HSE06-D3//r2SCAN+rVV10 run on atomic H adsorbed on Si(110), with one H on each top Si atom, coverage 0.80 per nm², reacted: H2 (with H from the surface, unbound) (remark: not checked against measurements; other products may be lower) finished: reactive adsorption energy from the gas (negative if exothermic) = -1.15 eV
harmonic transition-state theory on r2SCAN+rVV10//rev-vdW-DF2 run on breakup of surface-bound TiNF into surface-bound TiF and N fragments on (100)-oriented, N/Ti-terminated TiN (remark: the same calculation in rev-vdW-DF2 missed its lab check on barriers) finished: log10 of the forward rate constant in s⁻¹ (200 °C) = -20.4, log10 of the forward rate constant in s⁻¹ (300 °C) = -14.6, log10 of the forward rate constant in s⁻¹ (400 °C) = -10.6, log10 of the backward rate constant in s⁻¹ (300 °C, per site at unit coverages) = 12.9
r2SCAN+rVV10 run on 2×1-reconstructed Si₀.₅Ge₀.₅(100) surface, one H per dimer atom, after 1.6 H per square nanometre are replaced by F, 1.23 nm² supercell (remark: one random arrangement of the alloy) finished: mean Bader charge (added F bonded to 1 Si) = -0.88 e, mean F-Si bond length (added F bonded to 1 Si) = 1.610 Å
r2SCAN+rVV10 run on bulk GaF3 (R-3c), etch reaction GaF3(s) + HI(g) → GaF2I(g) + HF(g) finished: overall reaction energy per atom removed = 2.28 eV
rev-vdW-DF2 with HSE06 band edges run on α-gallium oxide (No. 167), gallium-site sodium, Δμi = 0 for all elements, relative to the elemental phases (remark: not checked against measurements) finished: formation energy with Fermi level in mid gap = 3.66 eV, most stable charge with Fermi level in mid gap = -2 e
PBEsol on HSE06 geometries run on β-silicon nitride (No. 176), oxygen-carbon pair (Oᵢ–C(N)), charge 0, spin 1/2, on the N site with 3 Si at a mean 1.74 Å, about Cs symmetry, nucleus: Si with 3 N at 1.72 to 1.73 Å and 1 C at 1.89 Å, 2.54 Å from the atom with the most spin, mean of 2 alike finished: net spin on the atom (in its Voronoi cell) = 0.051 electrons
DFT-LDA run on polar orthorhombic (Pca21) Hf0.5Zr0.5O2 with Nb on 6.25% of the cation sites and N on 3.12% of the anion sites, stress-free, one quasi-random Hf15Zr15Nb2O62N2 cell, uniform polarization reversal with oxygen crossing the cation planes, through Pbcm (remark: not checked against measurements) finished: switching barrier = 146.6 meV per formula unit, energy of the reversed state relative to the start, with the dopants left in place = 5.8 meV per formula unit, spontaneous polarization (half the charge switched along c) = 66.6 μC/cm²
DFT (PBEsol) run on adsorbed Ir cluster of size n = 3 on Mo(110), most stable configuration found, no reaction with the surface (remark: the same calculation in r2SCAN+rVV10 missed its lab check) finished: binding energy per atom against isolated adatoms (positive if bound) = 0.17 eV, energy to detach one atom as an isolated adatom = 0.38 eV, energy per atom relative to the bulk metal = 0.07 eV, binding energy per atom against free atoms (positive if bound) = 8.30 eV
B3LYP-D4/C-PCM run on Ge–Si bond oxidation in Ge(SiH₃)(OH)₂-SiH₃ (SiGe cluster model) by aqueous Br₂, 3 additional explicit water molecules, 1 M etchant, single-step oxidation (remark: this method missed its lab check; ωB97M-V's barriers for Ge and SiGe are far above those from measured etch rates) finished: Gibbs energy rise at 25 °C (between the two points that set ωB97M-V's barrier) = 63.5 kJ/mol
RPBE ΔSCF on r2SCAN+rVV10 geometries run on pristine (001) facet of C54-type TiSi₂, N atom (in C12H29N3Ta; bonded to C and Ta) of reacted Ta(NtBu)(NEt2)3 (split into C12H29N3Ta (on Si and Ti) and C4H10N (on Si and Ti)), surface coverage 0.64 nm⁻² (remark: not checked against measurements; the thin slab distorts; the surface is metastable, as it has a lower form; other products may be lower) finished: core-level N 1s binding-energy shift (relative to N bonded to C and Ta in gaseous Ta(NtBu)(NEt2)3, after adding the adsorbate-free surface's work function) = -1.23 eV
LC-ωPBE-D3(BJ)/SMD//B3LYP-D4 run on aqueous oxidation of the Si-Si bond of SiH2(OH)-Si(SiH3)(GeH3)2 (a cluster model of SiGe) by peracetic acid, explicit solvation by 3 extra waters, 1 molar etchant, oxidation in more than one elementary step (remark: this method missed its lab check; the change with temperature is unreliable) finished: log10 of the Eyring rate per bond in s⁻¹ (80 °C, 1 mol/L of etchant) = -3.2
r2SCAN on r2SCAN+rVV10 geometries run on pristine monoclinic HfO₂(001), C atom (in C2H6Al; bonded to 3 H and Al) of reacted AlMe3 (split into C2H6Al (on Hf and O) and CH3 (on Hf)), surface coverage 0.95 nm⁻² (remark: the surface is metastable, as it has a lower form; other products may be lower) finished: Bader charge of C (ground state) = -0.71 e, Bader charge of C (with the core hole, counting its charge) = -1.38 e, adsorbate's gain of Bader electrons with the core hole (which overstates the charge transfer) = 0.17
r2SCAN + dilute-defect thermodynamics run on CaSi2 (R-3m), off-center Si on Ca's site (remark: not checked against measurements) finished: effective formation energy at low temperature (stoichiometric crystal) = 1.89 eV
transition-state theory with Eckart tunneling on PW6B95-D3(BJ)//ωB97X-D3(BJ) run on gas-phase reaction Ru(C2H5)Cp(CO)2 + HOSiH2OSiH2OH → Ru(OSiH2OSiH2OH)Cp(CO)2 + C2H6, second reactant: a molecular model of a pair of neighbouring silanols; surface modeled: silica (remark: not checked against measurements; a proton relay through the neighboring OH wasn't searched, and can be far lower; a lower saddle may exist) finished: log10 of the rate constant in cm³ molecule⁻¹ s⁻¹ (100 °C, high-pressure limit) = -34.4, log10 of the rate constant in cm³ molecule⁻¹ s⁻¹ (200 °C, high-pressure limit) = -30.7, log10 of the rate constant in cm³ molecule⁻¹ s⁻¹ (300 °C, high-pressure limit) = -28.3, log10 of the rate constant in cm³ molecule⁻¹ s⁻¹ (400 °C, high-pressure limit) = -26.6
r2SCAN meta-GGA run on YAG (YAG), yttrium-site boron finished: unpaired electrons (charge +1) = 1, unpaired electrons (charge 0) = 0.0, unpaired electrons (charge -1) = 1, unpaired electrons (charge -2) = 0.0, local moment on the B atom (charge -1, in its PAW sphere) = 0.42 μB
rev-vdW-DF2 run on elementary step cyclo[C(C(CH)(CH₃))CCHC(CH₃)(O)CHCH]* -> cyclo[C(C(C)(CH₃))CCHC(CH₃)(O)CHCH]* + H* on the Ru(101̄1) surface finished: C-H distance in the transition state (breaking bond) = 1.66 Å, magnitude of the transition state's imaginary frequency (rigid slab) = 859 cm-1, net Bader charge on the adsorbate in the transition state = -1.47 e, zero-point correction to the forward barrier = -0.14 eV
scalar-relativistic r2SCAN run on free pair of neutral potassium and ruthenium atoms, lowest electronic state obtained, classical binary collision, repulsive part of the potential only, potassium on ruthenium at rest, incident energy in the lab frame (remark: not checked against measurements) finished: nuclear stopping cross section (at 139 eV) = 216 eV Å², nuclear stopping cross section (at 416 eV) = 402 eV Å², nuclear stopping cross section (at 1387 eV) = 725 eV Å², nuclear stopping cross section (at 4161 eV) = 1070 eV Å²
HSE06-D3//r2SCAN+rVV10 run on SiCl4 adsorbed on α-cristobalite SiO2(101) with 4.9 Si-CH3 per nm², coverage 0.61 per nm², intact (remark: not checked against measurements) finished: adsorption energy (negative if bound) = -0.37 eV
HSE06 hybrid DFT run on HfO₂ (polar orthorhombic, No. 29) doped with Gd and Ta on 12.5% and 12.5% of the cation sites respectively, zero stress, single Hf₂₄Gd₄Ta₄O₆₄ SQS, single domain, axis 1 ∥ long axis, axis 3 ∥ P (fluorite reference) (remark: not checked against measurements) finished: piezoelectric constant d33 = -2.4 pm/V, piezoelectric constant d31 = -7.5 pm/V, piezoelectric constant d32 = -1.3 pm/V, piezoelectric constant d15 = -5.5 pm/V, piezoelectric constant d24 = 6.8 pm/V, piezoelectric constant d33,f of a clamped film (along c) = -4.43 pm/V
HSE06 hybrid DFT run on interstitial C near the interface of SiO₂ on the polar faces of 4H-SiC, 4H-SiC(0001) Si-face/SiO₂ interface 1, site 6.8 Å on the 4H-SiC side, 1 C and 2 Si bonds at charge +2 vs. 1 C and 3 Si bonds at charge -2 (remark: one site in one model; a lower state of another sort isn't counted; this method missed its lab check) finished: vertical level above valence band of 4H-SiC (charge +2 to +1) = 1.55 eV, relaxation energy after the vertical transition (charge +2 to +1) = 0.59 eV, vertical level above valence band of 4H-SiC (charge +1 to +2) = 0.40 eV, relaxation energy after the vertical transition (charge +1 to +2) = 0.56 eV, mass-weighted displacement ΔQ between the charge states (+2/+1) = 1.4 amu^½ Å
r2SCAN meta-GGA run on low-density amorphous InGaZnO₄ (5.24 g/cm³), O atom (bonded to 2 Ga; 2.74 Å from the defect) at an O vacancy (charge +2; the missing O was bonded to 1 In, 1 Ga and 1 Zn; nearest metals In at 2.2 Å, Zn at 2.7 Å, Ga at 2.8 Å, Zn at 3.0 Å and Zn at 3.2 Å) (remark: such values missed their lab check; a learned potential made the glass) finished: quadrupole coupling C_Q of ¹⁷O = 4.48 MHz, field-gradient asymmetry η = 0.58
HSE06 hybrid DFT run on In on Ge's site in free-standing monolayer GeS (puckered) finished: highest stable charge = 1 e, lowest stable charge = -1 e
rev-vdW-DF2 run on SiI₂(ads) → SiI(ads) + I(ads) on Si-terminated TaSi₂(101̄2) (remark: this method missed its lab check) finished: activation barrier from the adsorbed reactant = 0.00 eV, energy of the transition state relative to the gas-phase reactant = -2.27 eV
r2SCAN with HSE06 band edges run on cubic yttrium oxide (No. 206), yttrium-site titanium, substitutional 8a site bonded to 6 O, mean bond length at the site 2.28 Å, chemical-potential limit that minimises the formation energy, μ_Ti − μ_Ti(elemental) = -0.66 eV, μ_Y − μ_Y(elemental) = -2.23 eV (remark: not checked against measurements) finished: formation energy with Fermi level at valence band top (charge +1) = -3.11 eV, formation energy with Fermi level at valence band top (charge 0) = 0.87 eV, formation energy with Fermi level at valence band top (charge -1) = 6.13 eV, formation energy with Fermi level in mid gap = -0.29 eV